1. N2O (laughing gas) (Pnma, orthorhombic), at 4 GPa: HSE06+D3 theoretical bandgap 7.34 eV
2. ordered Zr0.2Ti0.8Se2 (P-3m1, trigonal), at 4 GPa: HSE06+D3(BJ) theoretical bandgap 0.00 eV